Computed values

Q: What does DFT-r2SCAN give for a (110)-oriented surface of IrNi$_3$B$_2$ (space group C2/m, monoclinic) (10.1 Å film)?
A: The theoretical band gap is 0.00 eV.